## Zn2SiO4-V (Imma, #74), In_Zn defect (site 2 of 3), sublattice concentration 1/8
r2SCAN+D3(BJ)-ATM results
energy of substitution: 2.2 eV

## rhombohedral SrMg2Rh (R3m, #160)
r2SCAN results
unit cell dimension a: 4.600 angstrom
lattice parameter c: 17.01 angstrom

## hexagonal AlB2P3 (P6_3mc, #186), Si_B defect (site 2 of 2), sublattice concentration 1/16
LDA results
remark: doubtful: it includes the strain energy of another functional's geometry
energy of substitution: 1.1 eV

## cubic MnCo2Al (Fm-3m, #225), Pb_Mn defect, sublattice concentration 1/8
optB88-vdW results
remark: doubtful: it includes the strain energy of another functional's geometry
energy of substitution: 2.7 eV

## YAl3O6 (C2/c)
r2SCAN+D3(BJ)-ATM results
formation energy from the elements: -3.5 eV per atom

## orthorhombic GeS (Amm2, #38), Sn_Ge defect (4-fold site), sublattice concentration 1/12
MACE-MPA-0 (machine-learned potential) results
remark: doubtful: it includes the strain energy of another functional's geometry
energy of substitution: -0.4 eV

## Ca3IrAl3Si2 (P-62m)
r2SCAN results
unit cell dimension a: 6.885 angstrom
lattice parameter c: 4.338 angstrom
ρ: 4.192 g/cm3
average distance from each atom to its closest neighbor: 2.770 angstrom
shortest interatomic distance d_min: 2.690 angstrom

## tetragonal Pd9CuBi2 (P4/mmm, #123), He_i^0 defect, supercell size: 24 atoms
r2SCAN+SOC results
electronic density of states near the Fermi level (within about 0.4 eV): 0.547 states/eV per atom